Simulation summary

MnBiRbTe3 (space group P21/m) by r²SCAN+rVV10 shifted to the HSE06 gap => computed blueshift of the absorption onset from the bandgap 0.35 eV, direct-transition absorption onset at α = 10 × 10⁴ cm⁻¹ 2.52 eV, absorption coefficient at 589 nm from direct transitions 0.00 per μm, maximum theoretical PV efficiency for a 0.5-micrometer-thick absorber (direct absorption only) 15.5 %
Tl2YScTe4 (space group P2/m) by r²SCAN shifted to the HSE06 gap+SOC => computed blueshift of the absorption onset from the bandgap 1.09 eV, direct-transition absorption onset at α = 10 × 10⁴ cm⁻¹ 2.20 eV, absorption coefficient at 589 nm from direct transitions 6.8 per μm, maximum theoretical PV efficiency for a 0.5-micrometer-thick absorber (direct absorption only) 6.5 %
MgAs4 (space group P41212) by r²SCAN shifted to the HSE06 gap => computed blueshift of the absorption onset from the bandgap 0.16 eV, direct-transition absorption onset at α = 10 × 10⁴ cm⁻¹ 2.09 eV, absorption coefficient at 589 nm from direct transitions 10 per μm, maximum theoretical PV efficiency for a 0.5-micrometer-thick absorber (direct absorption only) 28.1 %
PaOBr (space group R-3m) by r²SCAN+rVV10 shifted to the HSE06 gap => computed blueshift of the absorption onset from the bandgap 0.00 eV, direct-transition absorption onset at α = 10 × 10⁴ cm⁻¹ 1.09 eV, absorption coefficient at 589 nm from direct transitions 40 per μm, maximum theoretical PV efficiency for a 0.5-micrometer-thick absorber (direct absorption only) 32.0 %
Bi2Sr4O (space group P21/m) by r²SCAN shifted to the HSE06 gap+SOC => computed blueshift of the absorption onset from the bandgap 0.00 eV, direct-transition absorption onset at α = 10 × 10⁴ cm⁻¹ 1.58 eV, absorption coefficient at 589 nm from direct transitions 23 per μm, maximum theoretical PV efficiency for a 0.5-micrometer-thick absorber (direct absorption only) 1.4 %
TiMnFr2S4 (space group Fddd) by r²SCAN+rVV10 shifted to the HSE06 gap => computed blueshift of the absorption onset from the bandgap 0.51 eV, direct-transition absorption onset at α = 10 × 10⁴ cm⁻¹ 3.60 eV, absorption coefficient at 589 nm from direct transitions 0.00 per μm, maximum theoretical PV efficiency for a 0.5-micrometer-thick absorber (direct absorption only) 3.8 %
CoY6Cl10 (space group P-1) by r²SCAN+rVV10 shifted to the HSE06 gap => computed blueshift of the absorption onset from the bandgap 0.08 eV, direct-transition absorption onset at α = 10 × 10⁴ cm⁻¹ 1.72 eV, absorption coefficient at 589 nm from direct transitions 18 per μm, maximum theoretical PV efficiency for a 0.5-micrometer-thick absorber (direct absorption only) 22.4 %
C12H11N3O3 (space group P-1) by r²SCAN+rVV10 shifted to the HSE06 gap => computed blueshift of the absorption onset from the bandgap 0.03 eV, direct-transition absorption onset at α = 10 × 10⁴ cm⁻¹ 2.88 eV, absorption coefficient at 589 nm from direct transitions 0.00 per μm, maximum theoretical PV efficiency for a 0.5-micrometer-thick absorber (direct absorption only) 6.0 %
OsInO4 (space group P21/c) by r²SCAN shifted to the HSE06 gap => computed blueshift of the absorption onset from the bandgap 0.09 eV, direct-transition absorption onset at α = 10 × 10⁴ cm⁻¹ 2.05 eV, absorption coefficient at 589 nm from direct transitions 10 per μm, maximum theoretical PV efficiency for a 0.5-micrometer-thick absorber (direct absorption only) 25.8 %
PuYRbCl6 (space group P-31c) by r²SCAN+rVV10 shifted to the HSE06 gap => computed blueshift of the absorption onset from the bandgap 0.04 eV, direct-transition absorption onset at α = 10 × 10⁴ cm⁻¹ 1.90 eV, absorption coefficient at 589 nm from direct transitions 16 per μm, maximum theoretical PV efficiency for a 0.5-micrometer-thick absorber (direct absorption only) 24.6 %
YRuF6 (space group C2/m) by r²SCAN shifted to the HSE06 gap => computed blueshift of the absorption onset from the bandgap 0.17 eV, direct-transition absorption onset at α = 10 × 10⁴ cm⁻¹ 7.18 eV, absorption coefficient at 589 nm from direct transitions 0.00 per μm, maximum theoretical PV efficiency for a 0.5-micrometer-thick absorber (direct absorption only) 2.2 %
BiCrSbO6 (space group P42nm) by r²SCAN+U shifted to the HSE06 gap => computed blueshift of the absorption onset from the bandgap 0.13 eV, direct-transition absorption onset at α = 10 × 10⁴ cm⁻¹ 1.02 eV, absorption coefficient at 589 nm from direct transitions 5.4 per μm, maximum theoretical PV efficiency for a 0.5-micrometer-thick absorber (direct absorption only) 25.3 %
UNd2Sr3As6 (space group C2/m) by r²SCAN+rVV10 shifted to the HSE06 gap (remark: 4f levels left out) => computed blueshift of the absorption onset from the bandgap 0.05 eV, direct-transition absorption onset at α = 10 × 10⁴ cm⁻¹ 1.58 eV, absorption coefficient at 589 nm from direct transitions 40 per μm, maximum theoretical PV efficiency for a 0.5-micrometer-thick absorber (direct absorption only) 30.8 %
RbRhS2 (space group R-3m) by r²SCAN shifted to the HSE06 gap => computed blueshift of the absorption onset from the bandgap 0.22 eV, direct-transition absorption onset at α = 10 × 10⁴ cm⁻¹ 2.72 eV, absorption coefficient at 589 nm from direct transitions 0.00 per μm, maximum theoretical PV efficiency for a 0.5-micrometer-thick absorber (direct absorption only) 12.8 %
Cd3YP3 (space group P63/mmc) by r²SCAN shifted to the HSE06 gap => computed blueshift of the absorption onset from the bandgap 0.53 eV, direct-transition absorption onset at α = 10 × 10⁴ cm⁻¹ 2.42 eV, absorption coefficient at 589 nm from direct transitions 4.2 per μm, maximum theoretical PV efficiency for a 0.5-micrometer-thick absorber (direct absorption only) 19.3 %
C18H14N2 (space group P21) by r²SCAN+rVV10 shifted to the HSE06 gap => computed blueshift of the absorption onset from the bandgap 0.02 eV, direct-transition absorption onset at α = 10 × 10⁴ cm⁻¹ 3.16 eV, absorption coefficient at 589 nm from direct transitions 0.00 per μm, maximum theoretical PV efficiency for a 0.5-micrometer-thick absorber (direct absorption only) 3.0 %
Bi4Y2S9 (space group P-3c1) by r²SCAN+rVV10 shifted to the HSE06 gap => computed blueshift of the absorption onset from the bandgap 0.37 eV, direct-transition absorption onset at α = 10 × 10⁴ cm⁻¹ 2.86 eV, absorption coefficient at 589 nm from direct transitions 0.00 per μm, maximum theoretical PV efficiency for a 0.5-micrometer-thick absorber (direct absorption only) 10.7 %
GeWO4 (space group C2/c) by r²SCAN+U shifted to the HSE06 gap => computed blueshift of the absorption onset from the bandgap 0.06 eV, direct-transition absorption onset at α = 10 × 10⁴ cm⁻¹ 3.13 eV, absorption coefficient at 589 nm from direct transitions 0.00 per μm, maximum theoretical PV efficiency for a 0.5-micrometer-thick absorber (direct absorption only) 9.2 %
PuOCl4 (space group I4/m) by r²SCAN+rVV10 shifted to the HSE06 gap => computed blueshift of the absorption onset from the bandgap 0.07 eV, direct-transition absorption onset at α = 10 × 10⁴ cm⁻¹ 2.19 eV, absorption coefficient at 589 nm from direct transitions 1.1 per μm, maximum theoretical PV efficiency for a 0.5-micrometer-thick absorber (direct absorption only) 25.1 %
URh2Rb2Se6 (space group C2/m) by r²SCAN+rVV10 shifted to the HSE06 gap => computed blueshift of the absorption onset from the bandgap 0.19 eV, direct-transition absorption onset at α = 10 × 10⁴ cm⁻¹ 2.40 eV, absorption coefficient at 589 nm from direct transitions 1.7 per μm, maximum theoretical PV efficiency for a 0.5-micrometer-thick absorber (direct absorption only) 22.7 %
TiPb15O17 (space group Pmm2) by r²SCAN+rVV10 shifted to the HSE06 gap => computed blueshift of the absorption onset from the bandgap 1.39 eV, direct-transition absorption onset at α = 10 × 10⁴ cm⁻¹ 3.68 eV, absorption coefficient at 589 nm from direct transitions 0.00 per μm, maximum theoretical PV efficiency for a 0.5-micrometer-thick absorber (direct absorption only) 1.5 %
UAuRbTeSe2 (space group Cmcm) by r²SCAN+rVV10 shifted to the HSE06 gap => computed blueshift of the absorption onset from the bandgap 0.31 eV, direct-transition absorption onset at α = 10 × 10⁴ cm⁻¹ 1.75 eV, absorption coefficient at 589 nm from direct transitions 5.6 per μm, maximum theoretical PV efficiency for a 0.5-micrometer-thick absorber (direct absorption only) 22.5 %
CuS2Cl (space group P21/c) by r²SCAN+rVV10 shifted to the HSE06 gap => computed blueshift of the absorption onset from the bandgap 0.04 eV, direct-transition absorption onset at α = 10 × 10⁴ cm⁻¹ 2.10 eV, maximum theoretical PV efficiency for a 0.5-micrometer-thick absorber (direct absorption only) 24.3 %
C6N3S2F8 (space group P-1) by r²SCAN+rVV10 shifted to the HSE06 gap => computed blueshift of the absorption onset from the bandgap 0.00 eV, direct-transition absorption onset at α = 10 × 10⁴ cm⁻¹ 1.37 eV, absorption coefficient at 589 nm from direct transitions 0.00 per μm, maximum theoretical PV efficiency for a 0.5-micrometer-thick absorber (direct absorption only) 20.3 %